{"formula": "polar orthorhombic (Pca21) ZrO2 with La on 6.25% of the cation sites, Ga on 6.25% of the cation sites and compensating vacancies on 3.12% of the O sites", "case": "stress-free, one quasi-random Zr28La2Ga2O62 cell", "xc": "PBEsol", "remark": "not checked against measurements; the polar phase is strongly distorted", "BH [GPa]": 180, "Hill-averaged shear modulus [GPa]": 60}
{"formula": "monoclinic Hf0.5Zr0.5O2, space group P21/c, doped with iron (6.25% of cation sites) and containing 1.56% compensating oxygen vacancies", "case": "stress-free, one quasi-random Hf15Zr15Fe2O63 cell", "xc": "r2SCAN+rVV10", "remark": "not checked against measurements", "BH [GPa]": 183, "Hill-averaged shear modulus [GPa]": 92}
{"formula": "Te-doped polar orthorhombic ZrO2 (Pca2₁) with Te on 12.5% of cation sites", "case": "stress-free, one quasi-random Zr28Te4O64 cell", "xc": "HSE06", "remark": "not checked against measurements", "BH [GPa]": 184, "Hill-averaged shear modulus [GPa]": 98}
{"formula": "polar Pca2₁ HfO2 containing Co on 6.25% of cation sites together with compensating O-site vacancies on 3.12% of O sites", "case": "stress-free, one quasi-random Hf30Co2O62 cell", "xc": "r2SCAN+rVV10", "remark": "not checked against measurements", "BH [GPa]": 212, "Hill-averaged shear modulus [GPa]": 105}
{"formula": "polar orthorhombic HfO2 (space group Pca2_1) with 3.12% of the cations replaced by Sc and 3.12% by Nb", "case": "stress-free, one quasi-random Hf30ScNbO64 cell", "xc": "HSE06", "remark": "not checked against measurements", "BH [GPa]": 216, "Hill-averaged shear modulus [GPa]": 117}
{"formula": "polar orthorhombic HfO2 whose cation sites are 12.5% Y and 6.25% Ce, with 3.12% of the O sites vacant to compensate", "case": "stress-free, one quasi-random Hf26Y4Ce2O62 cell", "xc": "LDA", "remark": "not checked against measurements; the polar phase is strongly distorted", "BH [GPa]": 227, "Hill-averaged shear modulus [GPa]": 90}
{"formula": "P21/c monoclinic Hf0.5Zr0.5O2 with 3.12% Gd and 3.12% Ga cation-site substitution and 1.56% compensating O-site vacancies", "case": "stress-free, one quasi-random Hf15Zr15GdGaO63 cell", "xc": "r2SCAN+rVV10", "remark": "not checked against measurements", "BH [GPa]": 171, "Hill-averaged shear modulus [GPa]": 90}
{"formula": "polar orthorhombic ZrO2 whose cation sites are 12.5% Gd and 6.25% Ge, with 3.12% of the O sites vacant to compensate", "case": "stress-free, one quasi-random Zr26Gd4Ge2O62 cell", "xc": "r2SCAN+rVV10", "remark": "not checked against measurements; the polar phase is strongly distorted", "BH [GPa]": 185, "Hill-averaged shear modulus [GPa]": 81}
{"formula": "charge-compensated Be-doped tetragonal HfO2 (P42/nmc) with Be on 6.25% of cation sites and vacancies on 3.12% of O sites", "case": "stress-free, one quasi-random Hf30Be2O62 cell", "xc": "r2SCAN+rVV10", "remark": "not checked against measurements; the tetragonal cell is distorted, and is tetragonal only on average", "BH [GPa]": 206, "Hill-averaged shear modulus [GPa]": 75}
{"formula": "Ce-substituted ZrO2 (monoclinic, P21/c) with a Ce cation fraction of 6.25%", "case": "stress-free, one quasi-random Zr30Ce2O64 cell", "xc": "r2SCAN+rVV10", "remark": "not checked against measurements", "BH [GPa]": 157, "Hill-averaged shear modulus [GPa]": 87}
{"formula": "polar orthorhombic HfO2 (space group Pca2_1) with 6.25% of the cations replaced by La and 6.25% by Ta", "case": "stress-free, one quasi-random Hf28La2Ta2O64 cell", "xc": "PBEsol", "remark": "not checked against measurements", "BH [GPa]": 209, "Hill-averaged shear modulus [GPa]": 104}
{"formula": "polar Pca2₁ Hf0.5Zr0.5O2 containing Sr on 3.12% of cation sites together with compensating O-site vacancies on 1.56% of O sites", "case": "stress-free, one quasi-random Zr16Hf15SrO63 cell", "xc": "LDA", "remark": "not checked against measurements", "BH [GPa]": 220, "Hill-averaged shear modulus [GPa]": 107}
{"formula": "polar orthorhombic Hf0.5Zr0.5O2 whose cation sites are 3.12% Al and 3.12% Ga, with 1.56% of the O sites vacant to compensate", "case": "stress-free, one quasi-random Hf15Zr15AlGaO63 cell", "xc": "PBEsol", "remark": "not checked against measurements", "BH [GPa]": 193, "Hill-averaged shear modulus [GPa]": 84}
{"formula": "polar orthorhombic (Pca21) HfO2 with Sc on 6.25% of the cation sites and Nb on 6.25% of the cation sites", "case": "stress-free, one quasi-random Hf28Sc2Nb2O64 cell", "xc": "HSE06", "remark": "not checked against measurements", "BH [GPa]": 210, "Hill-averaged shear modulus [GPa]": 115}
{"formula": "monoclinic (P21/c) ZrO2 with Mg on 3.12% of the cation sites and compensating vacancies on 1.56% of the O sites", "case": "stress-free, one quasi-random Zr31MgO63 cell", "xc": "r2SCAN+rVV10", "remark": "not checked against measurements", "BH [GPa]": 185, "Hill-averaged shear modulus [GPa]": 90}
{"formula": "Y:HfO2, tetragonal P42/nmc, 6.25% cation-site substitution with 1.56% compensating and 1.56% additional uncompensated O-site vacancies", "case": "stress-free, one quasi-random Hf30Y2O62 cell", "xc": "r2SCAN+rVV10", "remark": "not checked against measurements; the tetragonal cell is distorted, and is tetragonal only on average; the atoms moved further after the cell was relaxed, which leaves some stress", "BH [GPa]": 216, "Hill-averaged shear modulus [GPa]": 45}